Simulation summary

DFT-HSE06 predicts that the (1 1 0) face of tetragonal Y5RhAu4 [P4/mmm] (slab thickness = 7.5 Å) has an electron work function of 3.3 eV.

vdW-DF-cx predicts that the (11-20) surface of RbMnVBr6 [P312] (13.3 Å film) (remark: doubtful) has an electron work function of 5.4 eV.

DFT-PBEsol predicts that the (10-10) face of hexagonal RuZn2Si [P63/mmc] (slab thickness = 10.3 Å) has an electron work function of 4.4 eV.

SOGGA gives the (100) surface of Pd2NiF8 [C2/m] (8.9 Å film) (remark: not the ground state; doubtful) an electron work function of 6.8 eV.

DFT-r2SCAN predicts that the (1 0 0) face of tetragonal In2BSb3 [I-4m2] (slab thickness = 6.4 Å) (remark: doubtful) has an electron work function of 4.7 eV.

DFT-r2SCAN gives the (1 0 1) face of tetragonal Co4Cu [I4/m] (slab thickness = 8.9 Å) an electron work function of 4.2 eV.

DFT-PBEsol predicts that the (1 1 0) face of cubic ZrMnRh2 [Fm-3m] (slab thickness = 4.4 Å) has an electron work function of 4.2 eV.

HSEsol predicts that a (001) film of BaMg2Au (about 13 Å thick (on the ordered crystal's own axes), with Cd for the outermost Mg) has an electron work function of 3.4 eV.

DFT-HSE06 predicts that the (110) surface of Sr2Ca2Mg [I4/mmm] (11.7 Å film) has an electron work function of 2.7 eV.

DFT-HSE06 gives the (10-10) face of trigonal MgYNi2Si2 [P-3m1] (slab thickness = 13.9 Å) an electron work function of 4.6 eV.

DFT-r2SCAN gives the (1 1 0) face of tetragonal CoNi4 [I4/m] (slab thickness = 11.6 Å) an electron work function of 4.3 eV.

DFT-HSE06 predicts that the (1 0 0) face of tetragonal Pd4Au5 [I4/mmm] (slab thickness = 12.8 Å) has an electron work function of 5.0 eV.

DFT-r2SCAN gives the (1 0 0) face of CrB-type YGe (slab thickness = 6.4 Å) an electron work function of 3.9 eV.

BEEF-vdW predicts that the (0 1 0) face of orthorhombic HfCo6Zn5 [Cmmm] (slab thickness = 18.2 Å) has an electron work function of 4.8 eV.

HISS gives the (1 0 0) face of tetragonal Zr4TaC4 [I4/m] (slab thickness = 10.9 Å) an electron work function of 3.1 eV.

DFT-PBEsol predicts that the (0 1 0) face of orthorhombic Ni2VP3 [Pmc21] (slab thickness = 8.6 Å) has an electron work function of 4.8 eV.